crystal & space group & system & theory & remark & result \\
\hline
Ga$_{12}$AgY$_3$ & P4/mmm & neutral Ag-on-Y antisite defect (Ag$_{\mathrm{Y}}$) (site 1 of 2), 32-atom host supercell, chemical potentials taken from the elemental phases & r2SCAN+D3(BJ)-ATM & doubtful: it includes the strain energy of another functional's geometry & formation energy E$_f$ 3.64 eV \\
Zn$_{10}$STe$_9$ & Cm & - & DFT (r2SCAN) & - & formation enthalpy -0.58 eV per atom \\
w-boron nitride & P6$_{3}$mc & Cu dopant on a B site, substitution level 1/24 & PBEsol+SOC & - & total spin moment per cell 1.999 μ_B; largest single-site spin moment (m$_{max}$) 0.703 μ_B; largest orbital moment magnitude on any atom 0.080 μ_B \\
Al$_2$Mn$_2$YC & P4/mmm & - & hybrid DFT (HSE06) & - & electronic DOS in a window of about ±0.4 eV centered on the Fermi energy 0.327 states/eV per atom; spin polarisation near the Fermi level -6.99 %; largest single-site spin moment (m$_{max}$) 1.944 μ_B \\
TiNb5Al2C4 & P3m1 & - & SOGGA & - & electronic DOS in a window of about ±0.4 eV centered on the Fermi energy 0.322 states/eV per atom \\
(010)-oriented Al$_2$CuSe$_3$I surface & Cm & 9.7 Å thick film & DFT (PBEsol) & - & surface energy γ 0.50 J/m2 \\
SnSbTe$_3$ & P2$_1$/m & 2D sheet, number of layers: 1 & hybrid DFT (HSE06) & - & work function Φ 4.99 eV \\
Rh$_5$Ti$_4$Sc & P4/mmm & - & PET-MAD-S 1.6 (machine-learned potential) & - & minimum optical phonon frequency ω$_{min}$ at the Γ point (imaginary modes negative) 46.56 cm-1 \\
SnMo$_3$S$_7$Te & P3m1 & Mo-site Sc (Sc$_{\mathrm{Mo}}$) (site 1 of 3), on 1 of 9 sublattice sites & DFT (r2SCAN) & - & electronic DOS in a window of about ±0.4 eV centered on the Fermi energy 0.157 states/eV per atom \\
AlTlCu$_2$S$_4$ & I-4 & - & MACE-MPA-0+D3(BJ) (machine-learned potential) & - & incompressibility 76 GPa \\
Mn$_5$MoV$_4$ & P4/mmm & - & DFT (LDA) & - & electronic DOS in a window of about ±0.2 eV centered on the Fermi energy 0.544 states/eV per atom \\
Mn2Fe2Co2GaAl & P-4m2 & - & PBEsol+DMFT & - & max. long-lived d moment (PM state) 2.846 μ_B; max. instantaneous d moment 3.165 μ_B \\
(11-20)-oriented WTi$_6$O$_{12}$ surface & R-3 & 9.0 Å thick film & HSE12 & - & largest single-site spin moment (m$_{max}$) 0.755 μ_B \\
AlB$_7$P$_6$As$_2$ & P3m1 & neutral B interstitial (B$_{\mathrm{i}}$), 48-atom host supercell, chemical potentials taken from the elemental phases & hybrid DFT (HSE06) & doubtful: it includes the strain energy of another functional's geometry & formation energy E$_f$ 0.90 eV \\
SnPb$_2$SrTe$_4$ & P4/mmm & neutral H interstitial (H$_{\mathrm{i}}$), 32-atom host supercell, chemical potentials taken from the elemental phases & DFT (LDA) & doubtful: it includes the strain energy of another functional's geometry & formation energy E$_f$ 0.74 eV \\
AlNaSi & P4/nmm & - & WC & - & electronic DOS in a window of about ±0.4 eV centered on the Fermi energy 0.151 states/eV per atom \\